When the reaction Ru(tmm)(CO)3 → Ru(tmm)(CO)2* + CO* (Ru(tmm)(CO)3 = tricarbonyl(trimethylenemethane)ruthenium) at a full inhibitor layer of butyl(dimethylamino)dimethylsilane (bound by SiMe2(nBu)(NMe2) → SiC8H20N* + ½ H2; 1.9 per nm²) on bare ruthenium(0001) (cell footprint 1.57 nm², gas pressure set to 10 Pa) is calculated with transition-state theory on optB88-vdW//r²SCAN+rVV10 (remark: not checked against measurements; from a constrained structure, not a true saddle; the inhibitors move aside, over an unknown barrier; the rate leaves out the wait in a deeper state, so may be far too fast; the top may be a constrained point on the way into the layer; with estimated vibrations), the Arrhenius activation energy of the reaction from the adsorbed state (250 °C) is 0.31 eV, the log10 of the rate constant of the reaction from the adsorbed state in s⁻¹ (250 °C) is 9.1, the log10 of the reverse rate constant in s⁻¹ (250 °C) is -13.6 and the log10 of the reaction probability per collision (250 °C) is -3.4.